First-principles data

When the reaction F* + H* → HF(g) (recombinative desorption) at neighbouring atoms of two dimers in one row (Ge-F and Ge-H) on Si(001)-(2×1):H surface, apart from the reacting sites (lateral cell area of 2.36 nm²) is calculated with rev-vdW-DF2//r2SCAN+rVV10 (remark: not checked against measurements; a state with two lone dangling bonds may have a lower, spin-polarized form), the energy change of reaction, final state = separated products is 1.89 eV, the reaction energy to the adsorbed products, before desorption is 1.45 eV and the desorption energy of the gas-phase product is 0.44 eV. We ran optB88-vdW//r2SCAN+rVV10 on the reaction Mo(C6H6)2 → Mo(C6H6)* + C6H6* on W (110), bare (slab cell with a surface area of 1.13 nm²) (remark: not checked against measurements; a structure isn't fully relaxed) and found that its ΔE_rxn (separated reactants → adsorbed products) is -4.71 eV. We ran ωB97M-V//r2SCAN+rVV10 on the etch step *Hf + *NH2 + HI(g) → *Hf-I + NH3(g) (HI turning NH2 into NH3) on aminated m-HfO2(001) with 3.8 bridging NH2 and 3.8 bridging OH per nm² (A = 1.06 nm² per surface cell) (remark: not checked against measurements; the surface is metastable, as it has a lower form) and found that its ΔE_rxn (separated reactants → separated products) is -0.20 eV, its overall reaction energy at the most favorable site found, separated reactants to separated products is -0.41 eV and its final-state energy before desorption, relative to the separated reactants is -1.46 eV. When loss of the cyclo-CH2CHCHCHCHCH ligand from Ru(cyclo-CH2CHCHCHCHCH)(C6H6)* to the Ru(10-11) surface, leaving Ru(C6H6)* is calculated with r2SCAN+rVV10//rev-vdW-DF2 (remark: this method puts whole depositions too far uphill), the ΔE_rxn (species adsorbed separately) is -0.19 eV. We ran optB88-vdW//rev-vdW-DF2 on the reaction Ti(Cp)* → Ti* + (Cp)* on Al-terminated Al3Ti(110) (remark: this method puts whole depositions too far uphill) and found that its ΔE_rxn (species adsorbed separately) is 1.97 eV. When the reaction Al(CH3CH(CH2)CH3)I* → Al(CH3CH(CH2)CH3)* + I* on Al-terminated γ-TiAl(110) is calculated with RPBE//rev-vdW-DF2 (remark: this method puts whole depositions too far uphill), the ΔE_rxn (species adsorbed separately) is -0.08 eV. We ran rev-vdW-DF2 on CHNH2* → CHNH* + H* on Al/Ir-terminated IrAl(110) (remark: not checked against measurements) and found that its ΔE_rxn (species adsorbed separately) is -0.24 eV. When the reaction [C6H6N]* + Ru(EtCp)2 → EtCp* + [C6H6N]Ru(EtCp) (Ru(EtCp)2 = bis(ethylcyclopentadienyl)ruthenium) at a full inhibitor layer of aniline (bound by aniline + OH* → C6H6N* + H2O; 3.6 per nm²), less one molecule per cell, on w-CoO(0001) with a bridging OH density of 5.7 × 10¹⁴ cm⁻² (Co native oxide model) (slab cell with a surface area of 1.40 nm²) is calculated with rev-vdW-DF2//r2SCAN+rVV10 (remark: not checked against measurements; this method nearly closes the oxide's gap), the ΔE_rxn (separated reactants → separated products) is 2.88 eV. When the reaction Si-H* + MoOCl4 → Si-(MoOCl4·H)* on fully H-covered 4H-SiC(0001) with one adatom on each top Si site (slab cell with a surface area of 0.98 nm²) is calculated with HSE06-D3(BJ)//r2SCAN+rVV10 (remark: not checked against measurements; on the hexagonally stacked one of this polytype's two terraces), the ΔE_rxn (separated reactants → adsorbed products) is -0.81 eV. We ran r2SCAN+rVV10 on the etch step HBr(g) → Br (on 1 Cu) + H (on 1 O) (HBr splitting its H-Br bond, starting over Cu and O) on bare Cu2O(111) (1.24 nm² cell) (remark: not checked against measurements; the surface is metastable, as it has a lower form) and found that its product energy minus the sum of the isolated reactant energies is -2.07 eV. When CH2CO* → CH2* + CO* on Ni(111) is calculated with optB88-vdW//rev-vdW-DF2 (remark: not checked against measurements), the ΔE_rxn (species adsorbed separately) is -0.85 eV. When the ZnCl(a) → Zn(a) + Cl(a) dissociation step on the Ir(111) facet is calculated with r2SCAN+rVV10//rev-vdW-DF2 (remark: this method puts whole depositions too far uphill), the ΔE_rxn (species adsorbed separately) is 0.19 eV.